Computed values

amorphous In-Ga-Zn-O (In:Ga:Zn = 1:2:1), O atom (neighbours In at 2.05 Å (which has 5 O), In at 2.11 Å (5 O), In at 2.14 Å (4 O); 3.02 Å from the defect) at an O vacancy (charge 0; the missing O was bonded to 1 In and 2 Ga; nearest metals In at 1.6 Å, Ga at 1.7 Å, Ga at 2.9 Å, In at 3.1 Å and Zn at 3.4 Å) by LAK ΔSCF on r2SCAN geometries (remark: not checked against measurements; a learned potential made the glass; includes a lasting rearrangement of the glass) → EB(O 1s) − ⟨EB(O 1s, defect-free film)⟩ -1.15 eV
dissociative electron attachment to gas-phase MnCl(CO)3 yielding Cl⁻ and Mn(CO)3 by B2GP-PLYP-D3(BJ)//ωB97X-D3(BJ) (remark: not checked against measurements; the double hybrid and the other functionals disagree; spin-contaminated) → reaction threshold energy from thermochemistry at 0 K 1.44 eV